Crystal; Space group; Case; Theory; Remark; Result
NiAg₂Cu₄; I4mm, no. 107; under biaxial strain of -4.5% in the (001) plane; revTPSS; -; N(E) within ~0.2 eV of E_F 0.400 states/eV per atom
TaSe₂; -; two-dimensional crystal, +2% in-plane uniaxial strain perpendicular to the shortest lattice vector, other dimensions fixed; PBEsol; -; "N(E) within ~0.2 eV of E_F 0.793 states/eV per atom; elastic strain energy 4.011 meV atom⁻¹; in-plane uniaxial stress (+ tensile, − compressive) 1.969 N/m"
TiBi₂AlO₆; R-3, no. 148; under biaxial strain of -1.2% in the (0001) plane; LDA; -; N(E) within ~0.2 eV of E_F 0.332 states/eV per atom
PtNiSe2; R3m; -; LDA; -; "N(E) within ~0.2 eV of E_F 0.546 states/eV per atom; average v_F 5.845 10⁵ m/s"
WP; P6₃/mmc, no. 194; -; TPSS; -; "N(E) within ~0.2 eV of E_F 0.378 states/eV per atom; average v_F 6.846 10⁵ m/s"
Sn₂Si₃; Imm2, no. 44; same cell size and shape as Ge₂Si₃; r2SCAN; -; N(E) within ~0.2 eV of E_F 0.077 states/eV per atom
Sr₃Zr₃In₂N₂; P-4m2, no. 115; under biaxial strain of -1.2% in the (001) plane; PBE; -; N(E) within ~0.2 eV of E_F 0.523 states/eV per atom
WNbSb₂; P-6m2, no. 187; -; PBEsol; -; "N(E) within ~0.2 eV of E_F 0.724 states/eV per atom; average v_F 3.316 10⁵ m/s"
antiperovskite La3InN; Pm-3m; -3% biaxial strain in the (001) plane, other dimensions held; LDA; -; N(E) within ~0.2 eV of E_F 0.515 states/eV per atom
Ni₂GeSi; Pmn2₁, no. 31; -; r2SCAN; -; N(E) within ~0.2 eV of E_F 0.297 states/eV per atom
A15 Mo₃Ga; -; -; PW91; -; N(E) within ~0.2 eV of E_F 0.476 states/eV per atom
K₃CoF₆; Fm-3m, no. 225; -; rSCAN; -; "N(E) within ~0.2 eV of E_F 0.758 states/eV per atom; spin polarization around the Fermi energy -100 %; maximum atom-resolved spin moment 3.222 μ_B"
Sc2Ni2Sn; P4/mbm; -; LDA (VWN); -; N(E) within ~0.2 eV of E_F 0.660 states/eV per atom
SrTaTe₃; P6₃/mmc, no. 194; -; PBE; -; N(E) within ~0.2 eV of E_F 0.434 states/eV per atom
TiMoH; Amm2, no. 38; under biaxial strain of -2.4% in the (001) plane; PBEsol; -; "N(E) within ~0.2 eV of E_F 0.647 states/eV per atom; average v_F 4.325 10⁵ m/s; elastic strain energy 16.06 meV atom⁻¹; direction-averaged in-plane stress σ_ip (positive for tension) -9.611 GPa"
antiperovskite Sc₃InC; Pm-3m, no. 221; -; PBEsol; doubtful; N(E) within ~0.2 eV of E_F 0.154 states/eV per atom